gaseous SCl3, name: sulfur trichloride | binary-encounter-Bethe (BEB) theory on G0W0 levels//ωB97X-D3(BJ) (remark: not checked against measurements) | 10 eV total electron ionisation (EI) cross-section: 0.0268 Å² | 12 eV total electron ionisation (EI) cross-section: 0.342 Å² | 15 eV total electron ionisation (EI) cross-section: 2.16 Å² | 20 eV total electron ionisation (EI) cross-section: 5.59 Å² | 30 eV total electron ionisation (EI) cross-section: 10.1 Å² | 50 eV total electron ionisation (EI) cross-section: 13.6 Å²
magnesium oxide MgO, gallium replacing magnesium complexed with a magnesium-site vacancy (GaMg–VMg), charge state -1 | DFT (r2SCAN) (remark: such values missed their lab check) | initial-state contribution to the O 1s XPS binding-energy shift from the pristine crystal, averaged over 2 atoms 1.5 Å from the defect centre: -0.34 eV | initial-state contribution to the O 1s XPS binding-energy shift from the pristine crystal, averaged over 2 atoms 2.6 Å from the defect centre: 0.28 eV | initial-state contribution to the O 1s XPS binding-energy shift from the pristine crystal, averaged over 2 atoms 2.7 Å from the defect centre: -1.20 eV | initial-state contribution to the O 1s XPS binding-energy shift from the pristine crystal, averaged over 2 atoms 3.3 Å from the defect centre: 0.11 eV | initial-state contribution to the O 1s XPS binding-energy shift from the pristine crystal, averaged over 2 atoms 3.4 Å from the defect centre: -1.22 eV
the reaction Ru(C6H6)(chd)* → Ru(cyclo[CH2CHCHCHCHCH])(C6H6)* + H* on Ru(10-15) precovered with 5.9 O per nm², 1.69 nm² cell, chd: 1,3-cyclohexadiene | rev-vdW-DF2 (remark: this method missed its lab check on clean surfaces' barriers; the barrier may be far too high, as the path may not begin at the reactant's lowest pose; the layer rearranges into a higher form than its reference, and a lower one may exist; the search may have missed a lower arrangement of the layer; the barrier may be too low, as DFT didn't follow the whole path; the clean surface's value is doubtful) | ETS(covered) − ETS(clean), both relative to the gas phase: 0.98 eV
amorphous Ga₂O₃, Ga atom (bonded to 5 O; 3.56 Å from the defect) at interstitial H (charge +1; as a hydroxyl; nearest metals Ga at 2.3 Å, Ga at 2.6 Å, Ga at 2.7 Å, Ga at 2.7 Å and Ga at 2.9 Å) | DFT (r2SCAN) (remark: not checked against measurements; a learned potential made the glass; without the cell's charged background, about 0.2 eV higher per unit of positive charge; with the core hole its sign may differ) | Ga 1s binding energy shift without final-state effects, relative to the Ga average in the defect-free film: -0.54 eV | defect-induced initial-state shift in the Ga 1s binding energy of the same atom: 0.10 eV
a-InZnO (In:Zn = 1:2), Zn atom (bonded to 4 O at 1.90 to 1.99 Å) (the lower in coupling of 2 such), quenched sample no. 5, free of defects | r2SCAN with semicore states (remark: such values missed their lab check; a learned potential made the glass) | ⁶⁷Zn quadrupole coupling constant (C_Q): 13.3 MHz
cyclo[CH(O)CH₂CH₂CHCHCH₂CH₂CH]_ads → cyclo[CCH(O)CH₂CH₂CHCHCH₂CH₂]_ads + H_ads at the iridium (100) surface | RPBE//rev-vdW-DF2 (remark: not checked against measurements) | reaction energy relative to isolated adsorbed species, without coadsorbate interactions: -0.83 eV
IrO2 (P42/mnm), dissolved Na, rich limits set by the pure elements or spontaneous vacancies, ignoring other compounds | RPBE on r2SCAN geometries (remark: not checked against measurements) | Ir-rich equilibrium activation enthalpy of interstitial diffusion, with its most stable site as the zero of energy: 2.45 eV | O-rich equilibrium activation enthalpy of interstitial diffusion, with its most stable site as the zero of energy: 4.27 eV
Br-adsorbed ZrN(100) (θ = 14.3 Br/nm², initially adsorbate-free surface), removal of one surface atom as ZrBr4(g), 0.84 nm² surface cell | r2SCAN+rVV10 (remark: not checked against measurements; a rebuilt layer, which a real surface needn't reach; an upper bound; its electronic state is in doubt) | removal energy at the easiest site found, with any ligands taken from the surface: 6.25 eV